First-principles data

When a Cl atom (bonded to Al, and to Hf of the surface) of intact adsorbed AlCl3 on hydroxylated monoclinic HfO2 (001) facet with 7.6 μ-OH groups per nm² (surface concentration Γ = 0.95 nm⁻²) is calculated with r2SCAN ΔSCF on r2SCAN+rVV10 geometries (remark: its lab check passed, but had no case like this; at best metastable, as a reacted form is lower), the BE(Cl 2p3/2) relative to E_vac of the surface prior to adsorption (single-line experimental calibration) is 204.43 eV.
We ran r2SCAN ΔSCF on r2SCAN+rVV10 geometries on a Cl atom (bonded to Al) of intact adsorbed AlMe2Cl on Si(100)-(2×1), with one F on each dimer atom (coverage 0.85 per nm²) (remark: its lab check passed, but had no case like this; at best metastable, as a reacted form is lower) and found that its BE(Cl 2p3/2) relative to E_vac of the surface prior to adsorption (single-line experimental calibration) is 204.37 eV.
We ran HSE06 ΔSCF on r2SCAN+rVV10 geometries on a Cl atom (bonded to Al of the surface) of reacted WCl6 (split into Cl5OW (with O from the slab, on Al) and Cl (on Al)) on Al2O3(0001) (α phase, clean surface) (surface concentration Γ = 0.73 nm⁻²) (remark: its lab check passed, but had no case like this; other products may be lower) and found that its BE(Cl 2p3/2) relative to E_vac of the surface prior to adsorption (single-line experimental calibration) is 203.87 eV.
When a Cl atom (bonded to Ti of the surface; one of 2 alike) of intact adsorbed GaCl3 on clean TiN(100) (surface concentration Γ = 0.86 nm⁻²) is calculated with PBEsol ΔSCF on r2SCAN+rVV10 geometries (remark: its lab check passed, but had no case like this; partly dissociated, with a bond stretched by over 18%; at best metastable, as a reacted form is lower), the Cl 2p3/2 BE (vs. E_F, one-point calibration to experiment) is 198.15 eV.